First-principles data

r²SCAN+U predicts that ZnCo3Fe8O16 in Pm, no. 6 has a max. atomic moment of 3.97 μB, a magnetization of 0.35 T and an energy of the lowest non-ferromagnetic order relative to the ferromagnetic state of -151 meV per magnetic atom.